Computed values

m-phase HfO2 (P21/c) with a cerium content of 12.5% of all cations (-2% biaxial strain relative to the polar phase's (001) plane, lowest-energy orientation for this phase, one Hf28Ce4O64 SQS cell) was studied in r2SCAN+rVV10 (remark: the monoclinic phase is strongly distorted), where its effective CN of Ce equals 6.5, its average length of bonds to Ce equals 2.240 Å, its effective CN of Hf equals 6.6, its average length of bonds to Hf equals 2.114 Å, its effective CN of O equals 3.3 and its average length of bonds to O equals 2.127 Å.